The (Be_Ga–V_O) defect complex in beta-Ga₂O₃ [C2/m] (CN(Ga site) = 4 O at 1.84 Å on average, CN(O site) = 3 Ga at 1.91 Å on average, total moment 1 μ_B in the 0 charge state and 0 μ_B in the -1 charge state, using the metastable structure of the -1 charge state) was studied in DD-r2SCAN (remark: one charge is never the lowest (negative U); from an extrapolated curve; such values missed their lab check), where its reorganization energy in charge state -1, from the optimized geometry of charge state 0 equals 1.38 eV and its Huang–Rhys factor in charge state -1, starting from the geometry of charge state 0 equals 51.

C on N's site next to a vacancy of N in β-Si3N4 [P63/m] (on the N site with 3 Si neighbours at a mean 1.74 Å and the N site with 3 Si neighbours at a mean 1.74 Å, net spin 1 μB at charge -1 and 0 μB at charge -2, in a metastable form at charge -1) was studied in DD-r2SCAN (remark: the pair isn't bound at some charges; such values missed their lab check), where its reorganization energy in charge state -1, from the optimized geometry of charge state -2 equals 1.02 eV, its Huang–Rhys factor in charge state -1, starting from the geometry of charge state -2 equals 22, its energy of the effective phonon mode at charge -1, 1D configuration coordinate for the -1/-2 transition equals 40 meV, its reorganization energy in charge state -2, from the optimized geometry of charge state -1 equals 1.05 eV, its Huang–Rhys factor in charge state -2, starting from the geometry of charge state -1 equals 20 and its energy of the effective phonon mode at charge -2, 1D configuration coordinate for the -1/-2 transition equals 47 meV.

The point defect Ir_Ga in cubic AsGa (net magnetization 2 μB (q = 0), 3 μB (q = -1)) was studied in HISS (remark: the spin is unsure; such values missed their lab check), where its reorganization energy in charge state 0, from the optimized geometry of charge state -1 equals 0.16 eV, its Huang–Rhys factor in charge state 0, starting from the geometry of charge state -1 equals 11, its energy of the effective phonon mode at charge 0, 1D configuration coordinate for the 0/-1 transition equals 15 meV, its reorganization energy in charge state -1, from the optimized geometry of charge state 0 equals 0.17 eV, its Huang–Rhys factor in charge state -1, starting from the geometry of charge state 0 equals 11 and its energy of the effective phonon mode at charge -1, 1D configuration coordinate for the 0/-1 transition equals 15 meV.

The (Ge_Si–V_C) defect complex in 4H-CSi (Si_h–C_k site pair, total magnetization 0 μ_B (q = +2) and 1 μ_B (q = +1)) was studied in r²SCAN (remark: such values missed their lab check), where its reorganization energy in charge state +2, from the optimized geometry of charge state +1 equals 0.55 eV, its Huang–Rhys factor in charge state +2, starting from the geometry of charge state +1 equals 14, its energy of the effective phonon mode at charge +2, 1D configuration coordinate for the +2/+1 transition equals 36 meV, its reorganization energy in charge state +1, from the optimized geometry of charge state +2 equals 0.49 eV, its Huang–Rhys factor in charge state +1, starting from the geometry of charge state +2 equals 12 and its energy of the effective phonon mode at charge +1, 1D configuration coordinate for the +2/+1 transition equals 35 meV.